Relaxed structures from a DFT study of interstitial O near the interface of orthorhombic Hf0.5Zr0.5O2(100) on amorphous Al2O3

They can include metastable forms and reference structures, such as a clean host or a free molecule. Learned potentials proposed many of the starting structures, and made any amorphous part.

A periodic cell (Al54Hf25O182Zr25, charge -1, net moment 1 μB), relaxed in r2SCAN:
286
Lattice="11.3069 0 0 0.0483 11.343 0 0 0 24.4208" pbc="T T T"
O 7.11 3.955 0.022
O 6.194 1.595 0.07
O 1.369 3.406 0.14
O 8.614 6.117 0.142
O 3.617 8.183 0.108
O 7.522 8.694 0.112
O 4.477 10.784 0.084
O 4.694 4.482 0.209
O 10.082 10.077 0.377
O 8.996 2.177 0.495
O 11.125 6.442 0.503
O 1.805 10.983 0.516
Zr 6.421 11.101 0.932
Zr 4.141 6.389 1.05
Zr 1.909 1.653 1.118
Zr 8.865 4.249 1.136
Zr 11.103 8.308 1.224
Hf 5.542 3.044 1.448
Hf 1.076 5.065 1.409
Hf 9.876 0.618 1.535
Hf 7.549 7.21 1.498
Hf 3.252 9.736 1.453
O 3.785 1.825 1.778
O 8.167 10.952 1.951
O 10.653 4.038 2.057
O 1.552 8.596 2.053
O 5.933 6.155 2.215
O 9.442 7.921 2.405
O 0.416 1.138 2.478
O 7.312 3.409 2.545
O 2.799 5.637 2.519
O 5.093 10.213 2.457
O 6.064 1.219 2.69
O 3.87 7.999 2.722
O 1.635 3.396 2.769
O 8.374 5.67 2.783
O 10.574 10.276 2.857
O 0.376 6.411 3.08
O 7.096 8.538 3.095
O 2.648 10.939 3.114
O 9.396 1.76 3.207
O 4.877 3.934 3.205
Zr 4.353 0.643 3.721
Zr 8.804 9.661 3.705
Zr 11.15 2.891 3.776
Zr 2.119 7.434 3.785
Zr 6.593 5.13 3.863
Hf 7.562 1.844 4.069
Hf 3.076 4.087 4.109
Hf 9.886 6.373 4.067
Hf 5.33 8.66 4.084
Hf 0.807 10.899 4.094
O 3.177 2.022 4.613
O 10.009 4.34 4.646
O 0.945 8.864 4.631
O 7.716 11.119 4.612
O 5.442 6.62 4.681
O 0.151 1.281 5.121
O 2.415 5.827 5.117
O 9.219 8.1 5.078
O 4.691 10.397 5.115
O 6.943 3.531 5.176
O 5.807 1.306 5.368
O 1.318 3.552 5.404
O 8.1 5.836 5.368
O 3.559 8.135 5.372
O 10.37 10.375 5.433
O 8.848 2.021 5.82
O 4.354 4.293 5.827
O 11.135 6.568 5.798
O 6.629 8.857 5.793
O 2.092 11.084 5.828
Zr 1.953 1.789 6.415
Zr 8.754 4.087 6.414
Zr 4.233 6.372 6.411
Zr 11.014 8.636 6.407
Zr 6.512 10.909 6.398
Hf 9.986 0.618 6.731
Hf 5.498 2.88 6.749
Hf 0.971 5.149 6.725
Hf 7.773 7.427 6.707
Hf 3.266 9.704 6.745
O 6.094 6.253 7.231
O 3.789 1.714 7.292
O 10.591 3.983 7.291
O 1.547 8.585 7.277
O 8.322 10.827 7.303
O 0.461 1.113 7.733
O 2.74 5.663 7.697
O 9.531 7.95 7.747
O 7.268 3.412 7.755
O 5.056 10.209 7.799
O 6.149 1.159 8.042
O 8.465 5.673 7.976
O 3.915 7.962 7.994
O 10.653 10.208 8.041
O 1.617 3.397 8.069
O 0.387 6.29 8.443
O 7.17 8.515 8.437
O 9.407 1.77 8.483
O 4.898 3.983 8.483
O 2.689 10.807 8.501
Zr 6.641 5.165 9.015
Zr 2.131 7.395 9.019
Zr 4.391 0.591 9.068
Zr 11.117 2.872 9.07
Zr 8.852 9.712 9.097
Hf 0.831 10.815 9.321
Hf 7.617 1.852 9.427
Hf 3.106 4.015 9.385
Hf 9.898 6.385 9.351
Hf 5.4 8.589 9.409
O 5.388 6.548 9.804
O 3.182 1.975 9.942
O 0.933 8.809 9.905
O 10.045 4.354 9.987
O 7.715 11.177 9.967
O 2.481 5.753 10.227
O 0.201 1.204 10.303
O 7.032 3.591 10.343
O 9.323 8.106 10.382
O 8.07 5.9 10.534
O 4.752 10.339 10.512
O 5.74 1.357 10.727
O 3.543 8.078 10.653
O 10.305 10.444 10.657
O 1.302 3.52 10.779
O 6.817 8.906 10.994
O 8.883 2.001 11.183
O 4.389 4.228 11.209
O 11.128 6.587 11.177
O 2.108 10.93 11.195
Zr 1.854 1.575 11.559
Zr 4.128 6.279 11.625
Zr 8.62 4.168 11.66
Zr 11.046 8.746 11.69
Zr 6.53 10.866 11.722
Hf 0.775 5.079 12.005
Hf 7.92 7.433 11.971
Hf 3.39 9.546 12.111
Hf 9.984 0.603 12.223
Hf 5.32 2.735 12.237
O 5.917 6.859 12.32
O 10.438 4.089 12.688
O 2.43 5.863 12.739
O 8.432 10.683 12.744
O 3.419 1.973 12.764
O 1.526 8.531 12.758
O 0.371 1.636 12.967
O 7.093 3.376 12.966
O 8.303 5.701 13.076
O 9.642 8.144 13.073
O 11.12 10.36 13.143
O 6.098 0.913 13.236
O 5.209 9.794 13.179
O 3.812 7.723 13.414
Al 5.619 7.81 13.876
O 7.376 8.23 13.851
O 2.862 10.445 13.9
O 9.411 1.971 13.96
Al 10.958 2.98 14.002
O 1.374 3.827 14.012
Al 2.12 7.135 14.018
O 4.419 3.799 14.134
Al 8.717 9.425 14.098
Al 2.908 2.878 14.217
Al 1.196 9.912 14.202
O 0.358 6.294 14.264
Al 7.894 2.74 14.38
Al 7.673 5.804 14.717
O 5.911 6.102 14.773
Al 6.411 0.307 14.856
Al 4.194 9.948 15.011
Al 4.466 5.188 15.186
Al 10.433 7.25 15.219
O 1.543 8.405 15.255
O 7.805 10.533 15.266
O 8.037 4.178 15.408
O 2.771 5.862 15.352
O 6.977 1.81 15.513
O 2.478 1.966 15.545
Al 0.987 4.986 15.498
O 5.245 8.529 15.479
O 10.058 9.031 15.463
O 10.768 3.92 15.616
O 0.772 10.971 15.649
O 8.836 6.643 15.769
O 5.072 11.291 15.826
Al 1.693 0.859 16.521
O 3.202 9.899 16.523
Al 9.316 4.05 16.644
Al 11.025 9.981 16.625
O 11.288 6.625 16.695
O 4.501 4.844 16.931
Al 2.181 8.567 16.931
Al 6.071 8.166 16.988
Al 8.221 10.307 16.962
Al 7.318 1.982 17.203
O 9.064 2.368 17.253
O 1.431 4.818 17.316
O 6.584 6.49 17.438
O 7.803 8.656 17.353
Al 3.012 5.575 17.545
O 9.819 10.934 17.462
Al 4.322 10.967 17.502
O 0.499 1.401 17.741
Al 8.435 6.904 17.683
O 7.315 0.294 17.769
O 3.105 7.33 17.758
O 0.718 9.166 17.837
O 2.782 0.583 17.896
Al 5.98 4.847 17.901
O 5.299 9.412 17.934
O 6.445 3.189 17.974
O 8.858 5.106 17.983
Al 10.133 1.26 18.136
Al 0.268 5.834 18.346
O 10.172 7.213 18.396
O 5.063 0.289 19.005
Al 1.643 1.083 19.194
Al 0.071 8.327 19.341
O 3.193 5.36 19.371
O 1.2 6.954 19.393
Al 6.892 0.097 19.479
O 10.842 4.733 19.602
Al 4.983 9.222 19.623
O 10.182 2.077 19.744
O 5.887 4.955 19.663
O 7.949 6.849 19.724
O 1.673 2.834 19.769
Al 3.05 7.229 19.751
O 3.205 9.197 19.833
Al 9.052 5.146 19.904
O 4.977 7.49 19.889
O 0.534 11.171 20.002
O 8.72 0.145 20.101
O 9.85 8.912 20.167
O 4.447 2.833 20.31
Al 0.054 3.23 20.344
O 8.146 3.695 20.308
Al 3.05 3.875 20.261
Al 6.293 6.473 20.347
Al 4.445 1.082 20.439
O 6.794 1.63 20.366
Al 6.28 3.379 20.421
O 6.406 10.002 20.357
O 2.765 0.543 20.531
Al 8.588 1.96 20.634
Al 2.053 10.234 20.748
Al 10.23 10.613 20.663
O 0.862 8.885 20.969
Al 8.9 7.7 21.132
O 9.345 5.992 21.521
O 3.032 7.167 21.809
O 2.51 4.286 21.948
O 5.007 0.301 21.965
O 7.748 8.716 22.045
O 0.17 2.787 22.075
O 6.427 6.266 22.082
Al 6.328 10.299 22.104
O 6.21 3.537 22.248
O 8.713 2.056 22.405
O 0.467 6.336 22.437
Al 0.273 8.096 22.411
O 2.779 10.092 22.418
O 10.31 10.555 22.413
Al 2.129 5.893 22.645
O 5.296 8.899 22.561
Al 3.591 8.549 22.799
Al 1.748 2.969 22.886
O 9.867 7.973 22.903
Al 3.635 0.144 23.092
Al 6.592 7.788 23.116
Al 7.245 2.5 23.347
Al 10.053 5.994 23.273
O 2.705 1.597 23.367
Al 10.166 2.469 23.405
Al 6.046 4.985 23.391
Al 8.852 9.582 23.407
O 7.438 10.876 23.383
O 10.019 4.224 23.757
O 0.818 8.927 23.828
Al 0.255 10.674 23.817
O 11.146 1.099 24.205
O 5.915 6.69 24.331
O 2.417 5.838 24.375

A periodic cell (Al54Hf25O182Zr25, charge -1, net moment 1 μB), relaxed in r2SCAN:
286
Lattice="11.3069 0 0 0.0483 11.343 0 0 0 24.4208" pbc="T T T"
O 7.122 3.939 0.018
O 6.2 1.584 0.07
O 3.627 8.17 0.111
O 7.543 8.677 0.115
O 4.491 10.77 0.097
O 1.387 3.389 0.161
O 4.706 4.471 0.212
O 8.626 6.103 0.151
O 10.095 10.063 0.386
O 9.024 2.166 0.53
O 11.135 6.432 0.514
O 1.819 10.967 0.528
Zr 6.436 11.087 0.929
Zr 1.918 1.631 1.133
Zr 8.874 4.234 1.144
Zr 4.152 6.376 1.054
Zr 11.112 8.301 1.23
Hf 5.551 3.03 1.449
Hf 1.084 5.051 1.422
Hf 7.56 7.196 1.502
Hf 3.264 9.72 1.459
Hf 9.89 0.597 1.551
O 3.797 1.81 1.787
O 8.178 10.932 1.961
O 10.659 4.032 2.074
O 1.561 8.582 2.064
O 5.943 6.139 2.216
O 9.453 7.904 2.416
O 0.428 1.119 2.497
O 7.319 3.396 2.548
O 2.808 5.622 2.529
O 5.105 10.197 2.464
O 6.077 1.204 2.687
O 3.879 7.983 2.724
O 1.642 3.379 2.777
O 8.381 5.655 2.79
O 10.585 10.253 2.866
O 0.387 6.395 3.094
O 7.105 8.522 3.098
O 2.657 10.925 3.12
O 9.407 1.742 3.223
O 4.885 3.917 3.208
Zr 4.363 0.631 3.718
Zr 8.811 9.645 3.709
Zr 11.158 2.877 3.783
Zr 2.127 7.421 3.79
Zr 6.599 5.117 3.865
Hf 7.569 1.83 4.068
Hf 3.082 4.074 4.11
Hf 9.893 6.357 4.071
Hf 5.338 8.649 4.083
Hf 0.816 10.884 4.103
O 3.18 2.008 4.615
O 0.954 8.848 4.646
O 7.725 11.106 4.616
O 10.014 4.325 4.655
O 5.444 6.605 4.679
O 0.155 1.266 5.132
O 2.42 5.814 5.125
O 9.227 8.084 5.089
O 4.695 10.383 5.115
O 6.949 3.517 5.178
O 5.81 1.293 5.359
O 1.32 3.542 5.402
O 8.106 5.819 5.37
O 3.564 8.121 5.375
O 10.376 10.359 5.439
O 8.848 2.006 5.827
O 4.359 4.281 5.827
O 11.136 6.554 5.81
O 6.639 8.841 5.787
O 2.096 11.071 5.832
Zr 1.954 1.779 6.412
Zr 8.762 4.073 6.415
Zr 4.24 6.358 6.407
Zr 11.015 8.623 6.417
Zr 6.52 10.895 6.391
Hf 9.984 0.6 6.736
Hf 5.505 2.865 6.74
Hf 0.978 5.137 6.727
Hf 7.785 7.413 6.704
Hf 3.27 9.691 6.743
O 6.101 6.239 7.224
O 3.793 1.706 7.287
O 10.599 3.972 7.294
O 1.548 8.574 7.295
O 8.326 10.803 7.309
O 0.463 1.096 7.739
O 2.748 5.65 7.705
O 7.271 3.403 7.756
O 9.536 7.937 7.769
O 5.06 10.193 7.785
O 6.156 1.146 8.024
O 1.624 3.378 8.049
O 8.476 5.662 7.981
O 3.92 7.948 7.991
O 10.653 10.189 8.049
O 7.169 8.494 8.419
O 9.407 1.767 8.476
O 4.907 3.968 8.475
O 0.395 6.282 8.453
O 2.688 10.797 8.498
Zr 6.647 5.159 9.005
Zr 2.144 7.38 9.02
Zr 4.398 0.577 9.053
Zr 11.117 2.857 9.06
Zr 8.827 9.697 9.12
Hf 0.829 10.803 9.31
Hf 7.609 1.861 9.415
Hf 3.114 3.993 9.366
Hf 9.908 6.386 9.363
Hf 5.404 8.58 9.396
O 5.378 6.531 9.794
O 3.186 1.953 9.94
O 0.955 8.805 9.936
O 10.071 4.367 9.987
O 7.725 11.194 9.957
O 2.462 5.721 10.228
O 0.19 1.175 10.308
O 7.023 3.599 10.341
O 9.353 8.1 10.435
O 8.073 5.906 10.538
O 4.758 10.323 10.462
O 10.291 10.427 10.642
O 5.741 1.356 10.704
O 1.301 3.473 10.714
O 3.539 8.062 10.652
O 6.89 8.909 10.928
O 8.891 2.038 11.149
O 4.368 4.208 11.199
O 11.143 6.606 11.209
O 2.138 10.912 11.222
Zr 1.864 1.548 11.551
Zr 4.151 6.263 11.611
Zr 8.615 4.175 11.662
Zr 11.086 8.758 11.688
Zr 6.495 10.86 11.698
Hf 0.812 5.034 11.909
Hf 7.925 7.431 11.974
Hf 3.413 9.505 12.145
Hf 9.978 0.624 12.168
Hf 5.319 2.726 12.239
O 5.963 6.851 12.29
O 10.435 4.124 12.649
O 2.412 5.865 12.71
O 8.407 10.717 12.721
O 3.38 1.997 12.791
O 0.35 1.652 12.933
O 1.524 8.524 12.87
O 7.096 3.366 12.961
O 5.273 9.676 12.985
O 8.346 5.727 13.09
O 11.149 10.435 13.052
O 5.964 0.902 13.22
O 9.722 8.172 13.222
O 3.864 7.638 13.346
O 1.34 3.88 13.832
Al 5.619 7.843 13.85
O 9.386 1.995 13.936
Al 10.937 2.991 13.943
O 7.386 8.217 13.86
Al 2.202 7.076 14.033
O 2.887 10.394 13.971
O 4.496 3.788 14.091
Al 8.511 9.582 14.126
Al 2.9 3.007 14.172
Al 1.144 10.038 14.183
Al 7.878 2.759 14.403
O 0.443 6.369 14.492
Al 7.766 5.868 14.755
O 5.979 6.111 14.772
Al 10.387 7.532 14.816
Al 6.175 0.382 14.883
Al 4.584 5.128 15.208
O 0.37 8.769 15.275
Al 3.924 9.786 15.307
O 7.491 10.576 15.255
O 8.094 4.214 15.411
Al 1.031 4.917 15.414
O 2.837 5.621 15.353
O 2.397 8.198 15.428
O 6.882 1.861 15.514
O 5.211 8.526 15.49
O 2.34 2.389 15.634
O 10.827 3.881 15.584
O 9.596 9.438 15.571
O 0.848 11.175 15.647
O 9.066 6.694 15.736
O 4.844 11.307 15.824
Al 1.698 1.108 16.536
Al 11.093 10.023 16.541
Al 9.38 4.031 16.636
Al 8.361 10.272 16.819
O 3.121 9.991 16.87
O 4.556 4.848 16.965
Al 6.153 8.188 16.987
Al 7.348 1.955 17.2
O 9.095 2.355 17.207
O 1.217 5.22 17.242
Al 2.257 8.559 17.18
O 6.703 6.476 17.387
O 7.865 8.652 17.381
Al 3.001 5.573 17.489
O 9.92 10.966 17.509
Al 4.322 11.101 17.566
O 7.407 0.265 17.741
Al 8.592 6.921 17.672
O 0.523 1.524 17.798
O 2.862 0.869 17.865
Al 6.054 4.856 17.903
O 3.194 7.284 17.874
O 0.715 9.159 17.86
O 5.35 9.428 17.923
O 6.516 3.189 17.996
O 8.958 5.087 17.985
Al 10.161 1.27 18.136
O 10.361 7.117 18.295
Al 0.265 5.829 18.615
O 5.131 0.335 18.996
Al 1.69 1.114 19.206
O 3.13 5.283 19.332
Al 0.055 8.318 19.329
Al 6.956 0.057 19.448
O 1.247 6.982 19.512
Al 5.006 9.185 19.596
O 5.907 4.958 19.661
O 8.001 6.818 19.728
O 10.159 2.058 19.762
O 1.672 2.825 19.84
O 10.853 4.694 19.757
Al 3.1 7.176 19.799
O 3.23 9.169 19.843
Al 9.049 5.128 19.947
O 5.014 7.463 19.912
O 0.577 11.204 20.012
O 8.723 0.108 20.169
O 9.853 8.896 20.154
O 4.471 2.828 20.325
O 8.15 3.676 20.33
Al 3.062 3.846 20.293
O 6.399 9.995 20.35
O 6.801 1.604 20.37
Al 0.045 3.156 20.415
Al 6.297 3.367 20.401
Al 6.343 6.461 20.358
O 2.837 0.514 20.495
Al 4.52 1.079 20.456
Al 8.582 1.923 20.663
Al 2.08 10.231 20.746
Al 10.27 10.595 20.665
O 0.847 8.93 20.985
Al 8.923 7.695 21.144
O 9.342 5.984 21.56
O 3.068 7.14 21.822
O 5.043 0.297 21.989
O 2.524 4.275 21.976
O 7.762 8.715 22.043
O 0.181 2.732 22.128
O 6.46 6.257 22.091
Al 6.358 10.283 22.097
O 6.208 3.535 22.24
O 8.714 2.05 22.433
O 0.481 6.342 22.446
Al 0.286 8.103 22.415
O 2.806 10.084 22.42
O 10.331 10.552 22.422
O 5.32 8.892 22.576
Al 2.138 5.884 22.663
Al 3.617 8.541 22.802
Al 1.767 2.953 22.912
O 9.881 7.974 22.91
Al 3.662 0.132 23.099
Al 6.613 7.78 23.123
Al 7.225 2.494 23.331
Al 10.067 5.986 23.291
O 2.723 1.578 23.376
Al 10.169 2.448 23.442
Al 6.059 4.979 23.393
Al 8.872 9.578 23.409
O 7.454 10.862 23.395
O 10.041 4.211 23.775
O 0.835 8.917 23.84
Al 0.27 10.662 23.825
O 11.159 1.08 24.236
O 5.923 6.681 24.334
O 2.422 5.827 24.391

A periodic cell (Al54Hf25O182Zr25, charge -2), relaxed in r2SCAN:
286
Lattice="11.3069 0 0 0.0483 11.343 0 0 0 24.4208" pbc="T T T"
O 7.116 3.929 -0.001
O 6.21 1.566 0.071
O 1.389 3.403 0.127
O 3.643 8.17 0.106
O 4.491 10.758 0.079
O 4.701 4.462 0.213
O 8.599 6.107 0.163
O 7.488 8.717 0.154
O 10.107 10.122 0.404
O 9.018 2.18 0.507
O 11.136 6.363 0.539
O 1.842 11.01 0.512
Zr 6.437 11.063 0.93
Zr 4.15 6.378 1.04
Zr 1.919 1.662 1.12
Zr 8.872 4.244 1.131
Zr 11.072 8.27 1.12
Hf 5.559 3.024 1.449
Hf 1.107 5.041 1.42
Hf 3.242 9.718 1.446
Hf 7.548 7.21 1.517
Hf 9.893 0.627 1.553
O 3.798 1.814 1.777
O 10.666 4.004 2.04
O 1.517 8.567 2.013
O 8.174 10.962 1.957
O 5.933 6.164 2.227
O 9.468 7.928 2.405
O 0.438 1.144 2.49
O 7.322 3.411 2.537
O 2.825 5.632 2.52
O 5.095 10.204 2.455
O 6.071 1.215 2.7
O 3.858 8.006 2.724
O 1.656 3.391 2.773
O 8.383 5.672 2.795
O 10.562 10.321 2.892
O 0.398 6.35 3.119
O 7.107 8.541 3.11
O 2.654 10.919 3.119
O 9.408 1.774 3.224
O 4.892 3.928 3.202
Zr 4.356 0.643 3.719
Zr 8.815 9.671 3.717
Zr 11.159 2.905 3.78
Zr 2.104 7.441 3.774
Zr 6.599 5.136 3.871
Hf 7.572 1.849 4.075
Hf 3.093 4.102 4.114
Hf 9.899 6.384 4.074
Hf 5.329 8.669 4.085
Hf 0.812 10.913 4.103
O 3.19 2.029 4.613
O 10.016 4.351 4.645
O 0.946 8.874 4.625
O 7.727 11.129 4.62
O 5.451 6.632 4.68
O 0.161 1.301 5.133
O 2.432 5.846 5.118
O 9.231 8.115 5.09
O 4.704 10.411 5.119
O 6.955 3.54 5.172
O 5.818 1.317 5.38
O 1.337 3.572 5.407
O 8.111 5.851 5.377
O 3.567 8.156 5.369
O 10.387 10.391 5.453
O 8.856 2.035 5.829
O 4.372 4.312 5.822
O 11.14 6.584 5.811
O 6.635 8.871 5.801
O 2.102 11.103 5.836
Zr 1.968 1.812 6.42
Zr 8.77 4.104 6.421
Zr 4.241 6.399 6.409
Zr 11.031 8.655 6.42
Zr 6.524 10.925 6.409
Hf 10.009 0.644 6.741
Hf 0.982 5.169 6.733
Hf 7.789 7.446 6.718
Hf 5.509 2.898 6.752
Hf 3.284 9.727 6.751
O 6.107 6.277 7.228
O 3.796 1.745 7.298
O 10.605 4.001 7.286
O 1.568 8.598 7.271
O 8.342 10.85 7.304
O 0.486 1.142 7.749
O 7.276 3.437 7.745
O 2.751 5.693 7.696
O 9.551 7.981 7.763
O 5.07 10.238 7.805
O 8.479 5.702 7.985
O 3.936 7.986 7.981
O 10.693 10.24 8.044
O 6.151 1.187 8.058
O 1.626 3.433 8.077
O 9.423 1.788 8.49
O 4.904 4.01 8.481
O 0.398 6.317 8.453
O 7.197 8.546 8.451
O 2.708 10.827 8.513
Zr 6.648 5.194 9.016
Zr 2.157 7.427 9.013
Zr 4.391 0.641 9.1
Zr 11.139 2.894 9.092
Zr 8.892 9.742 9.084
Hf 7.625 1.874 9.429
Hf 3.116 4.041 9.398
Hf 9.917 6.393 9.377
Hf 5.415 8.647 9.405
Hf 0.859 10.889 9.35
O 5.409 6.6 9.8
O 0.962 8.847 9.911
O 3.172 2.007 9.956
O 10.043 4.37 9.97
O 7.729 11.183 9.965
O 2.507 5.798 10.227
O 0.221 1.257 10.328
O 7.053 3.621 10.312
O 9.325 8.135 10.416
O 8.074 5.922 10.54
O 4.772 10.396 10.508
O 3.559 8.149 10.625
O 10.34 10.455 10.622
O 5.747 1.398 10.771
O 1.327 3.558 10.803
O 6.75 8.92 11.04
O 8.856 2.01 11.174
O 4.401 4.291 11.19
O 11.137 6.585 11.205
O 2.116 10.999 11.231
Zr 4.141 6.355 11.6
Zr 1.891 1.657 11.697
Zr 8.608 4.186 11.671
Zr 11.1 8.744 11.657
Zr 6.546 10.945 11.746
Hf 7.907 7.453 11.955
Hf 0.811 5.066 12.072
Hf 3.437 9.639 12.105
Hf 9.967 0.587 12.164
Hf 5.27 2.841 12.285
O 5.979 6.749 12.337
O 10.413 4.06 12.655
O 8.459 10.612 12.688
O 3.498 2.002 12.777
O 2.475 5.912 12.765
O 1.545 8.502 12.751
O 0.288 1.545 12.948
O 7.07 3.545 12.975
O 8.421 5.758 13.092
O 9.711 8.06 13.138
O 11.093 10.303 13.122
O 5.207 10.151 13.215
O 6.441 1.103 13.287
O 3.948 7.852 13.296
O 1.314 3.747 13.81
O 7.378 8.295 13.792
O 9.329 1.902 13.89
Al 10.887 2.893 13.935
Al 5.699 7.653 13.928
O 2.838 10.355 13.918
Al 2.228 7.185 14.041
O 4.456 3.804 14.144
Al 8.708 9.474 14.095
Al 1.164 9.884 14.202
Al 7.744 2.568 14.287
O 0.368 6.204 14.351
Al 2.866 3.012 14.565
Al 7.766 5.624 14.714
Al 10.271 7.27 14.706
O 6.047 6.05 14.785
Al 6.382 0.29 14.862
Al 4.219 9.929 14.988
O 2.4 1.497 15.14
Al 4.54 5.202 15.21
O 3.138 6.296 15.312
O 1.444 8.373 15.254
O 7.813 10.554 15.268
O 8.07 4.022 15.384
O 5.328 8.522 15.441
O 10 8.958 15.427
Al 0.93 4.779 15.466
O 6.897 1.786 15.604
O 10.766 3.731 15.588
O 9 6.503 15.715
O 0.694 10.869 15.66
O 5.066 11.257 15.849
O 2.448 4.013 16.047
Al 1.663 0.767 16.441
O 3.22 9.812 16.505
Al 9.332 3.917 16.634
Al 10.99 9.84 16.613
O 4.595 4.947 16.945
Al 2.187 8.485 16.893
Al 6.133 8.1 16.965
Al 8.214 10.278 16.963
O 0.953 5.595 17.104
Al 2.866 5.485 17.223
Al 7.3 1.945 17.264
O 9.054 2.27 17.286
O 7.871 8.598 17.302
O 6.715 6.435 17.404
O 9.825 10.842 17.479
Al 4.314 10.895 17.488
Al 8.566 6.835 17.603
O 0.498 1.374 17.681
O 7.308 0.239 17.806
O 2.789 0.569 17.821
O 3.053 7.261 17.766
O 0.709 9.058 17.818
Al 5.998 4.848 17.92
O 5.345 9.339 17.917
O 8.95 5.025 17.973
Al 10.15 1.171 18.137
O 6.476 3.176 18.083
O 10.228 7.131 18.404
Al 0.191 5.877 18.621
O 5.039 0.17 19.036
Al 1.639 1.042 19.125
O 3 5.237 19.177
Al 0.037 8.323 19.354
Al 6.898 0.028 19.511
O 1.178 6.976 19.572
Al 3.028 7.14 19.616
Al 4.965 9.188 19.601
O 10.158 2.034 19.737
O 1.631 2.775 19.728
O 5.798 4.93 19.682
O 7.879 6.771 19.707
O 10.829 4.687 19.759
O 3.186 9.174 19.789
Al 9.033 5.128 19.939
O 4.934 7.443 19.86
O 0.506 11.158 19.933
O 8.708 0.108 20.146
Al 3.008 3.833 20.18
O 9.812 8.923 20.158
O 4.41 2.784 20.273
O 8.124 3.688 20.343
Al 4.415 1.038 20.426
O 6.781 1.59 20.356
Al 0.041 3.141 20.377
Al 6.246 3.337 20.369
Al 6.228 6.43 20.363
O 6.42 9.921 20.386
O 2.737 0.512 20.489
Al 8.57 1.932 20.637
Al 2.057 10.203 20.727
Al 10.243 10.598 20.683
Al 8.802 7.698 20.951
O 0.793 8.95 21.004
O 9.357 6.109 21.534
O 3.06 7.135 21.82
O 2.477 4.275 21.891
O 4.995 0.288 21.96
O 0.175 2.726 22.095
O 6.412 6.237 22.086
O 7.846 8.628 22.095
Al 6.298 10.299 22.12
O 6.174 3.503 22.225
O 8.706 2.037 22.41
O 2.829 10.069 22.384
O 10.321 10.533 22.434
O 0.461 6.372 22.466
Al 0.261 8.132 22.459
Al 2.12 5.887 22.626
O 5.332 8.863 22.566
Al 3.615 8.516 22.787
Al 1.763 2.96 22.873
Al 3.631 0.122 23.105
Al 6.626 7.756 23.13
O 2.724 1.593 23.35
Al 7.219 2.482 23.319
Al 10.053 6.03 23.306
O 9.962 7.989 23.271
Al 10.158 2.465 23.417
Al 6.035 4.955 23.382
Al 8.874 9.555 23.445
O 7.445 10.847 23.364
O 9.998 4.23 23.723
O 0.912 8.981 23.825
Al 0.275 10.694 23.833
O 11.164 1.11 24.222
O 5.935 6.663 24.338
O 2.428 5.819 24.364
